cadmium tin mercury selenide (CdSnHg₂Se₄) [Pmmm]; vdW-DF-cx (remark: doubtful: the k-mesh, or the interpolation on it, may be too coarse); density of states within about 0.2 eV of the Fermi energy 0.190 states/eV per atom
tungsten vanadium sulfide (WVS₄), sheet, biaxially strained in plane by -1.5%; WC; density of states within about 0.2 eV of the Fermi energy 0.528 states/eV per atom
SbNbS₄ [Cm]; r2SCAN meta-GGA; density of states within about 0.2 eV of the Fermi energy 0.184 states/eV per atom
GeSi₃C₆ [Cm], -1.2% isotropic strain within the (010) plane; DFT (PBE); density of states within about 0.2 eV of the Fermi energy 0.175 states/eV per atom; strain energy 2.562 meV per atom; mean in-plane stress σ∥ (positive = tensile) -2.926 GPa